Calculated properties

compound, case, theory, remark, E_vac − E_CBM [eV]
cadmium chloride, two-dimensional structure, HSE, -, 3.92
ScCl3, sheet, GGA-PBEsol, -, 4.22
GaInSSe, two-dimensional structure, r²SCAN+D4, doubtful, 4.26
thallium iodide, "two-dimensional structure, biaxially strained in plane by +4.5%", GGA-PBE, -, 2.70
BiSbSeTe2, sheet, LDA, -, 4.60
Sn₃CdO₄, "two-dimensional structure, constrained to the PbSn₃O₄ lattice", PW91, doubtful, 2.89
tungsten disulfide, two-dimensional structure, PW91, -, 3.99
molybdenum disulfide, two-dimensional structure, LDA, -, 4.29
Sb4SeTe5, "sheet, +0.5% biaxial strain in its plane", PBE0@PBE, -, 4.08
Sb₂SSeTe, "two-dimensional structure, biaxially strained in plane by +4.5%", LDA, doubtful, 4.94
Ni₂CdBr₆, "two-dimensional structure, -2% in-plane uniaxial strain perpendicular to the shortest lattice vector", GGA-PBEsol, -, 5.22
MnCdCl₄, "two-dimensional structure, biaxially strained in plane by +1.2%", PBEsol+U, -, 3.85